{"formula": "wurtzite gallium nitride", "sg": "P6_3mc", "case": "Sc_Ga-B_Ga complex, charge 0, Cs symmetry, local vibrational mode: the 2nd highest of 6", "xc": "r²SCAN", "remark": "may lie within the host's longitudinal optical band", "share of the mode's kinetic energy (on the defect's B)": 0.42, "share of the mode's kinetic energy (on an N 1.61 Å from the defect's B)": 0.16, "share of the mode's kinetic energy (on an N 1.75 Å from the defect's B)": 0.08, "share of the mode's kinetic energy (on an N 1.64 Å from the defect's B)": 0.04, "share of the mode's kinetic energy (on an N 1.65 Å from the defect's B)": 0.04, "angle of the motion from the c axis (for the defect's B) [degrees]": 88}
{"formula": "gaseous RuCl2(NH2)", "case": "name: amidodichlororuthenium", "xc": "G0W0@ωB97X-D3(BJ)//ωB97X-D3(BJ)", "remark": "not checked against measurements", "binding energy of occupied level 7 (counted from the highest, with levels of like energy grouped) [eV]": 11.8, "binding energy of occupied level 8 (counted from the highest, with levels of like energy grouped) [eV]": 11.9, "binding energy of occupied level 9 (counted from the highest, with levels of like energy grouped) [eV]": 12.3, "binding energy of occupied level 10 (counted from the highest, with levels of like energy grouped) [eV]": 13.2, "binding energy of occupied level 11 (counted from the highest, with levels of like energy grouped) [eV]": 13.5, "binding energy of occupied level 12 (counted from the highest, with levels of like energy grouped) [eV]": 13.6}
{"formula": "bare Co(0001) surface", "case": "ordered monolayer of the alkyne C12H5F17 (R-C≡CH → RCC* + ½ H2, R = 1H,1H,2H,2H-perfluorodecyl), 2.72 molecules/nm², 1 per cell", "xc": "r2SCAN+rVV10 on rev-vdW-DF2 geometries", "remark": "this kind of calculation missed its lab check; such changes were mostly too negative", "change in work function on coating [eV]": 0.26}
{"formula": "glassy Ga2O3", "case": "Ga atom (bonded to 4 O; 3.66 Å from the defect) at an O vacancy (charge +2; the missing O was bonded to 2 Ga; nearest metals Ga at 2.5 Å, Ga at 2.9 Å, Ga at 3.2 Å, Ga at 3.4 Å and Ga at 3.6 Å)", "xc": "HSE06 on r2SCAN geometries", "remark": "such values missed their lab check; a learned potential made the glass; includes a lasting rearrangement of the glass", "quadrupole coupling C_Q of ⁷¹Ga [MHz]": 15.3}
{"formula": "the reaction SiH3Cl* → SiH2Cl* + H* on Si-terminated NbSi2(10-12) precovered with 7.8 CH3 per nm²", "case": "1.53 nm² cell", "xc": "harmonic transition-state theory on r2SCAN+rVV10//rev-vdW-DF2", "remark": "the same calculation in rev-vdW-DF2 missed its lab check on clean surfaces' barriers; the surface itself rearranges; the layer rearranges into a higher form than its reference, and a lower one may exist; may include a further rebuilding of the surface; any barrier to entering the layer is left out", "log10 of the reaction probability per collision from the gas (300 °C, if the layer doesn't block it)": -0.8}
{"formula": "amorphous Ga-Zn mixed oxide with a molar Ga-to-Zn ratio of 1:1", "case": "Ga atom (bonded to 4 O; to 5 O without the defect; 2.96 Å from the defect) at an O vacancy holding two H (charge +2; as one H on metal and a hydroxyl; the missing O was bonded to 2 Ga and 1 Zn; nearest metals Ga at 1.5 Å, Zn at 2.4 Å, Ga at 2.5 Å, Zn at 3.1 Å and Zn at 3.3 Å)", "xc": "LAK on r2SCAN geometries", "remark": "such values missed their lab check; a learned potential made the glass", "quadrupole coupling C_Q of ⁷¹Ga [MHz]": -28.5}
{"formula": "Fe interstitial in a-Si3N4", "case": "charge state q = +2, lowest-energy site per supercell, averaged over supercells", "xc": "r²SCAN", "remark": "this method missed its lab check; a learned potential made the glass; the guest binds to a flaw of the glass in some cells", "distance from Fe to its nearest atom [Å]": 1.98}
{"formula": "B on C's site with added H near the SiO2/4H-SiC(11-20) interface", "case": "2.2 Å into the 4H-SiC from interface 1", "xc": "HSE", "remark": "one site in one model; one charge is only metastable; this method missed its lab check", "transition level above valence band of 4H-SiC (0/-1) [eV]": 3.14}
{"formula": "Al(CH2CHCH2)(C2H5)2(ads) → Al(CH2CHCH2)(C2H5)(ads) + C2H5(ads) on NiAl(100) with Al termination", "xc": "harmonic transition-state theory on RPBE//rev-vdW-DF2", "log10 of the forward rate constant in s⁻¹ (200 °C)": 8.3, "log10 of the forward rate constant in s⁻¹ (300 °C)": 9.2, "log10 of the forward rate constant in s⁻¹ (400 °C)": 9.8, "log10 of the backward rate constant in s⁻¹ (300 °C, per site at unit coverages)": -0.8, "log10 of the reaction probability per collision from the gas (300 °C)": -0.2}
{"formula": "activated complex in the gas-phase protolytic reaction between SiH2I2 and CH3SH that yields SiHI2SCH3 and H2", "case": "along the singlet reaction coordinate", "xc": "ωB97X-D3(BJ)", "H-H distance (forming bond) [Å]": 1.18, "H-H Mayer bond order (forming bond)": 0.26}
{"formula": "hydroxylated m-HfO2(001) slab with 7.6 bridge-bonded OH per nm² of surface", "case": "surface Hf atom (bonded to 6 O, and to Cl of the adsorbate; 1.1 Å below the adsorbate-free surface's top heavy atom) beside intact adsorbed MoO2Cl2, adsorption density 0.95 nm⁻²", "xc": "PBEsol ΔSCF on r2SCAN+rVV10 geometries", "remark": "its lab check passed, but had no case like this; its calibration, in a metal, may not carry over; less sure for a transition metal in a compound", "core-level Hf 4f7/2 binding energy (from the vacuum level of the adsorbate-free surface, calibrated to one measured line) [eV]": 20.95}
{"formula": "gaseous MnCp(SMe2)", "case": "name: (cyclopentadienyl)(dimethyl sulfide)manganese", "xc": "ωB97M-V//ωB97X-D3(BJ)", "remark": "not checked against measurements", "adiabatic electron affinity (the anion is in loosely held pieces) [eV]": 0.67}
{"formula": "amorphous In-Ga mixed oxide with a molar In-to-Ga ratio of 2:1", "case": "H on metal at an O vacancy holding one H (charge +1)", "xc": "r²SCAN", "remark": "such values missed their lab check, which had only other elements; a learned potential made the glass; some sites aren't minima in HSE06; some sites include a lasting rearrangement of the glass", "size of the quadrupole coupling C_Q of ²H (mean over 24 sites) [MHz]": 0.052, "size of the quadrupole coupling C_Q of ²H (lowest of 24 sites) [MHz]": 0.028, "size of the quadrupole coupling C_Q of ²H (highest of 24 sites) [MHz]": 0.079, "scatter (1σ) of the size of the quadrupole coupling C_Q of ²H (over 24 sites) [MHz]": 0.016, "size of the quadrupole coupling C_Q of ²H (mean over the 5 sites where it's bonded to 2 In) [MHz]": 0.050, "size of the quadrupole coupling C_Q of ²H (mean over the 4 sites where it's bonded to 2 In and 1 Ga) [MHz]": 0.047}
{"formula": "rock-salt magnesium oxide", "case": "H_i-N_O complex, charge -1, spin 1/2, about Cs symmetry, nucleus: H with 4 Mg at 1.85 to 1.88 Å and 4 O at 1.91 to 1.98 Å, part of the defect and with the most spin", "xc": "r2SCAN on HSE06 geometries", "remark": "this charge is never the stable one", "isotropic ¹H hyperfine coupling a [MHz]": 1211, "axial ¹H hyperfine coupling b (A∥ = a + 2b) [MHz]": 1.72, "net spin on the atom (in its Voronoi cell) [electrons]": 0.494}
{"formula": "cubic rhodium aluminide (RhAl)", "sg": "Pm-3m", "case": "Ag_Rh center, chemical potentials bounded by the elemental phases or spontaneous vacancy formation, competing compounds not considered", "xc": "r²SCAN", "remark": "not checked against measurements", "solution energy (Rh-rich, Ag from bulk Ag) [eV]": 2.79, "solution energy (Al-rich, Ag from bulk Ag) [eV]": 1.01}
{"formula": "hexagonal molybdenum monocarbide (MoC)", "sg": "P-6m2", "case": "beryllium interstitial migration", "xc": "r²SCAN", "Bader charge of Be (in the lowest state) [e]": 1.46, "magnetic moment of Be (in the lowest state) [μB]": 0, "relaxation volume (in the lowest state) [Å³]": 5.9, "shortest Be-C distance (in the lowest state) [Å]": 1.71}